DFT results

At the PBEsol level, the barium gallium iron selenide Ba8GaFe3Se4 (space group Cm) shows a formation energy from the elements of -0.80 eV/atom.
At the SevenNet-0 (machine-learned potential) level, Ti7C2N5 (space group C2/m) shows a formation energy from the elements of -1.56 eV/atom.